Calculated properties

The initial uptake of tetraisopropoxohafnium after the inhibitor aniline (100 Pa; a full layer wherever it stays) on clean Cu(111) vs. amorphous SiO2 with 4.1 OH/nm² (precursor pressure of 10 Pa) was studied in transition-state theory on optB88-vdW//r2SCAN+rVV10 (no better than guessing on published processes) (remark: r2SCAN+rVV10 missed its lab check on sticking probabilities; first steps on ideal surfaces, not a film's selectivity; one patch of a glass that a learned potential made; the slab has a lower form; this approach missed its lab check on selectivity; uptake on Cu(111) is rough), where its log10 of the relative uptake rate on Cu(111) versus SiO2 at 150 °C equals 0.0.